First-principles data

Q: What does B2GP-PLYP-D3(BJ)//ωB97X-D3(BJ) give for gaseous HfI(NMe2)2 (name: bis(dimethylamido)iodohafnium) (remark: not checked against measurements)?
A: The IP_vert is 5.99 eV, the adiabatic ionization energy (AIE) is 5.83 eV and the AEA is 0.54 eV.

Q: What does PBE0-D3(BJ)//ωB97X-D3(BJ) give for gaseous Si(CF3)4 (name: tetrakis(trifluoromethyl)silane) (remark: not checked against measurements)?
A: The IP_vert is 12.38 eV and the anion vertical electron detachment energy (VEDE) is 3.31 eV.

Task: estimate the r2SCAN-D4//ωB97X-D3(BJ) result for gaseous RuCpH(CO)2 (name: dicarbonyl(cyclopentadienyl)hydridoruthenium) (remark: not checked against measurements).
Answer: IP_vert 8.32 eV and adiabatic ionization energy (AIE) 7.85 eV

Q: What does B2GP-PLYP-D3(BJ)//ωB97X-D3(BJ) give for gaseous HfF3 (name: hafnium trifluoride) (remark: not checked against measurements)?
A: The IP_vert is 8.38 eV, the adiabatic ionization energy (AIE) is 8.05 eV, the EA_v is 1.23 eV, the AEA is 1.23 eV and the anion vertical electron detachment energy (VEDE) is 1.31 eV.

Task: estimate the r2SCAN-D4//ωB97X-D3(BJ) result for gaseous GeFBr2 (name: dibromofluorogermyl radical) (remark: not checked against measurements).
Answer: IP_vert 9.60 eV, adiabatic ionization energy (AIE) 8.65 eV, EA_v 2.86 eV, AEA 3.70 eV and anion vertical electron detachment energy (VEDE) 4.18 eV

Q: What does B2GP-PLYP-D3(BJ)//ωB97X-D3(BJ) give for gaseous SeO2 (name: selenium dioxide)?
A: The IP_vert is 12.12 eV and the AEA is 1.81 eV.

Task: estimate the ωB97M-V//ωB97X-D3(BJ) result for gaseous PhSH (name: benzenethiol).
Answer: IP_vert 8.32 eV and adiabatic ionization energy (AIE) 8.19 eV

Task: estimate the r2SCAN-D4//ωB97X-D3(BJ) result for gaseous SiMe2(NMe2) (name: (dimethylamido)dimethylsilicon) (remark: not checked against measurements).
Answer: IP_vert 6.41 eV, adiabatic ionization energy (AIE) 5.52 eV, EA_v 0.05 eV, AEA 0.66 eV and anion vertical electron detachment energy (VEDE) 1.43 eV

Q: What does B2GP-PLYP-D3(BJ)//ωB97X-D3(BJ) give for gaseous Ru(allyl)(CO)2 (name: (allyl)dicarbonylruthenium) (remark: not checked against measurements)?
A: The IP_vert is 8.61 eV, the adiabatic ionization energy (AIE) is 7.26 eV, the EA_v is 1.97 eV, the AEA is 2.19 eV and the anion vertical electron detachment energy (VEDE) is 2.30 eV.

Task: estimate the ωB97M-V//ωB97X-D3(BJ) result for gaseous GeH2(NH3) (name: amminedihydridogermanium) (remark: not checked against measurements).
Answer: IP_vert 7.91 eV, adiabatic ionization energy (AIE) 7.35 eV, adiabatic electron affinity (anion is a weakly bound complex of fragments) 0.36 eV and E(neutral) − E(anion) at the optimised anion geometry (weakly bound fragments) 1.24 eV

Task: estimate the r2SCAN-D4//ωB97X-D3(BJ) result for gaseous CF3OCH3 (name: methyl trifluoromethyl ether) (remark: this method's mean absolute error is over its lab check's limit).
Answer: IP_vert 11.83 eV

Task: estimate the B2GP-PLYP-D3(BJ)//ωB97X-D3(BJ) result for gaseous In(tBu)3 (name: tris(tert-butyl)indium) (remark: not checked against measurements).
Answer: IP_vert 7.45 eV, adiabatic ionization energy (AIE) 6.72 eV, AEA 0.62 eV and anion vertical electron detachment energy (VEDE) 1.18 eV

Task: estimate the ωB97M-V//ωB97X-D3(BJ) result for gaseous C2H5Br (name: bromoethane).
Answer: IP_vert 10.18 eV and adiabatic ionization energy (AIE) 10.11 eV

Task: estimate the PBE0-D3(BJ)//ωB97X-D3(BJ) result for gaseous HfCl3(OEt) (name: trichloro(ethoxo)hafnium) (remark: not checked against measurements).
Answer: IP_vert 10.66 eV, adiabatic ionization energy (AIE) 10.13 eV, AEA 0.59 eV and anion vertical electron detachment energy (VEDE) 2.01 eV

Q: What does CCSD(T)//ωB97X-D3(BJ) give for gaseous ZrF3(OH) (name: trifluoro(hydroxo)zirconium) (remark: not checked against measurements)?
A: The IP_vert is 12.99 eV, the adiabatic ionization energy (AIE) is 11.88 eV, the AEA is 0.20 eV and the anion vertical electron detachment energy (VEDE) is 1.44 eV.

Q: What does CCSD(T)//ωB97X-D3(BJ) give for gaseous MoH2Cl (name: chlorodihydridomolybdenum) (remark: not checked against measurements)?
A: The IP_vert is 8.92 eV, the adiabatic ionisation energy to the rearranged cation is 8.05 eV, the EA_v is 1.26 eV, the AEA is 2.03 eV and the anion vertical electron detachment energy (VEDE) is 2.67 eV.